Computed values

When GaIrLa [P-62m] is calculated with r²SCAN, the mean La Bader volume is 20.4 Å3, the mean Ir Bader volume is 25.6 Å3 and the mean Ga Bader volume is 16.6 Å3.
We ran r2SCAN+rVV10 on La8Si3Te4S [R-3m] and found that its mean La Bader volume is 24.2 Å3, its mean Si Bader volume is 36.8 Å3, its mean Te Bader volume is 42.6 Å3 and its mean S Bader volume is 31.5 Å3.
When Au2AgSn [Pmmn] is calculated with r²SCAN, the mean Au Bader volume is 20.7 Å3, the mean Ag Bader volume is 16.6 Å3 and the mean Sn Bader volume is 18.2 Å3.
When Ce2Cu2Cd [C2/m] is calculated with r²SCAN, the mean Ce Bader volume is 23.3 Å3, the mean Cu Bader volume is 19.4 Å3 and the mean Cd Bader volume is 30.8 Å3.
When C2H3ClCuN [Pnma] is calculated with r2SCAN+rVV10, the mean Cu Bader volume is 13.5 Å3, the mean C Bader volume is 10.1 Å3, the mean N Bader volume is 19.5 Å3, the mean H Bader volume is 5.3 Å3 and the mean Cl Bader volume is 27.2 Å3.
When V2NiO6 [P42/mnm] is calculated with r2SCAN+U, the mean Ni Bader volume is 8.3 Å3, the mean V Bader volume is 6.1 Å3 and the mean O Bader volume is 11.3 Å3.
When InPt9Fe2 [P4/mmm] is calculated with r²SCAN, the mean Fe Bader volume is 9.5 Å3, the mean Pt Bader volume is 16.7 Å3 and the mean In Bader volume is 12.8 Å3.
We ran r²SCAN on La2YMgFe [P4/mmm] and found that its mean La Bader volume is 29.5 Å3, its mean Y Bader volume is 24.2 Å3, its mean Mg Bader volume is 40.5 Å3 and its mean Fe Bader volume is 24.4 Å3.